Simulation summary

| Crystal | Symmetry | Theory | Computed E_gap [eV] |
|---|---|---|---|
| SrZr2Pt2 | I4/mmm | DFT-HSE06 | 0.00 |
| Li3PS4 | P-43m | B1WC | 4.35 |